DD-RSH-CAM predicts that a fluorine substitutional on sulfur in ordered CuGa0.5Al0.5SeS (C2, no. 5) has a transition level above valence band (+1/-1) of 1.76 eV and a transition level below conduction band (+1/-1) of 1.07 eV.

r2SCAN+rVV10 gives ZrTeS (P63mc, no. 186) an exfoliation energy of 17.7 meV/Å², an exfoliation energy of 75 meV/atom and a layer step in vacuum level of 0.04 eV.

r2SCAN with HSE06 band edges gives the oxygen self-interstitial in pectolite (NaCa2Si3O9H) a unpaired electrons (charge +2) of 0.00, a unpaired electrons (charge +1) of 1, a unpaired electrons (charge 0) of 0.00 and a unpaired electrons (charge -2) of 0.00.

DFT (r2SCAN) gives the (100) face of Hf-Al-Sn compound Hf5AlSn2 (I4/mcm, no. 140) (outermost layer Hf, subsurface Sn) an outer atoms move out from slab middle (Hf) of -0.33 Å.

r2SCAN with HSE06 band edges gives interstitial Cu in LaCuSe2 (P21/c) a transition level above valence band (+1/-1) of 1.61 eV and a transition level below conduction band (+1/-1) of 0.12 eV.

r2SCAN with HSE06 band edges predicts that a carbon monovacancy in SiC (P63mc, no. 186) (site 2a at 0 0 0.17) (remark: further charges may be stable) has a transition level above valence band (+2/+1) of 1.54 eV, a transition level below conduction band (+2/+1) of 1.33 eV, a transition level above valence band (+1/0) of 1.80 eV, a transition level below conduction band (+1/0) of 1.07 eV, a transition level above valence band (0/-1) of 2.82 eV and a transition level below conduction band (0/-1) of 0.05 eV.

DFT (r2SCAN) predicts that the (100) face of calcium indium phosphide Ca3InP3 (Pnma, no. 62) (outermost layer half a plane of P, subsurface Ca, Ca, P, Ca, InP, InP, Ca, P, Ca, Ca and 2 P) has a tensile surface stress averaged over directions of 0.9 N/m.

hybrid DFT (HSE06) gives a phosphorus substitutional on nitrogen in h-BN a transition level above valence band (+1/0) of 0.49 eV, a transition level below conduction band (+1/0) of 5.03 eV, a transition level above valence band (0/-1) of 4.90 eV, a transition level below conduction band (0/-1) of 0.62 eV, a transition level above valence band (-1/-2) of 5.50 eV and a transition level below conduction band (-1/-2) of 0.02 eV.

DFT (r2SCAN) gives a random alloy of Ba0.754Sr0.246O (Fm-3m) an energy of formation of -2.79 eV/atom.

hybrid DFT (HSE06) predicts that a chromium substitutional on zirconium in ordered PbZr0.25Ti0.75O3 (I4mm, no. 107) has a transition level above valence band (+1/0) of 0.52 eV, a transition level below conduction band (+1/0) of 2.81 eV, a transition level above valence band (0/-1) of 0.87 eV and a transition level below conduction band (0/-1) of 2.46 eV.

DFT (r2SCAN) gives the (11-20) face of Zr-Pd-Pt-In compound Zr3Pd2PtIn3 (P-62m, no. 189) (outermost layer 2 In, subsurface Pd2Pt and, on the other side, outermost layer In, subsurface 2 Zr) a mean surface energy of 1.73 J/m² and a mean tensile surface stress averaged over directions of 2.5 N/m.

DFT (r2SCAN) predicts that a configurationally random alloy of Si0.967Ta0.033C (F-43m, no. 216) has a mixing energy of 46.9 meV/atom, an interaction parameter of 2.912 eV per shared site, a net spin moment of 0.00 μB/atom, a density of 3.59 g/cm³ and a volume above Vegard's law of 0.1 %.

r2SCAN+rVV10 with HSE06 band edges predicts that Ag vacancy in Ag2In2TeSe3 (C2) has a transition level above valence band (0/-1) of 0.05 eV and a transition level below conduction band (0/-1) of 0.88 eV.

DFT (r2SCAN) predicts that the (100) surface of Ca3Si8P14 (P21/c) (ending in P over P, P and 2 Si, from the bulk band edges) has an electron affinity of 4.12 eV.

r2SCAN+rVV10 gives the niobium selenide Nb3Se2 (I4/mmm, no. 139) an exfoliation energy of 29.5 meV/Å², an exfoliation energy of 68 meV/atom, a layer states at Fermi level of 0.33 per eV per atom, a layer work function of 4.05 eV and a layer thickness between outermost nuclei of 5.56 Å.

r2SCAN+rVV10 with HSE06 band edges gives Hf vacancy in HfS2 (P63/mmc) an emission width at 300 K (hole capture at charge -2) of 0.37 eV.